{"compound": "Ga2Al2As3Bi", "space_group": "Fmm2", "method": "PET-MAD-S 1.6 (machine-learned potential)", "arithmetic mean of the Voigt and Reuss shear moduli [GPa]": 36.00, "aggregate Young's modulus Y (VRH) [GPa]": 90.00, "isotropic Poisson ratio (VRH)": 0.250, "polycrystalline longitudinal sound velocity [km/s]": 4.548, "polycrystalline transverse sound velocity [km/s]": 2.625, "Debye temperature from elastic constants [K]": 297.1}
{"compound": "triclinic Cu2GeSe3TeZn", "space_group": "#1", "method": "DFT (r2SCAN)", "remark": "doubtful: the gap is so narrow that the bands may be inverted", "hole conductivity effective mass (directional harmonic mean) [m0]": 0.151}
{"compound": "tetragonal lanthanum nickel ruthenium silicide (LaNiRuSi2)", "space_group": "#119", "method": "DFT (PBEsol)", "bulk modulus K [GPa]": 134}
{"compound": "tetragonal intermetallic HfNbRuZn", "space_group": "#139", "method": "MS-PBEl", "volume per atom [A^3/atom]": 16.5}